Calculated properties

According to r2SCAN ΔSCF on r2SCAN+rVV10 geometries, an N atom (in C7H18NSi, which has no bond to the surface; bonded to H, 2 C and Si; donating an H bond to O) of reacted trimethyl(pyrrolidino)silane (turned into C7H18NSi (with H from the slab, with no bond to the surface)) on a-SiO₂ with OH coverage of 4.1 nm⁻² (surface coverage 0.69 nm⁻²) (remark: not checked against measurements; one small patch, and a learned potential made the glass; the surface is metastable, as it has a lower form; other products may be lower) has a core-level N 1s binding-energy shift (relative to N bonded to 2 C and Si in gaseous SiMe3(NC4H8)) of 2.42 eV, an initial-state part of the N 1s shift (relative to N bonded to 2 C and Si in gaseous SiMe3(NC4H8)) of 3.11 eV and a final-state (screening) part of the N 1s shift (relative to N bonded to 2 C and Si in gaseous SiMe3(NC4H8)) of -0.69 eV.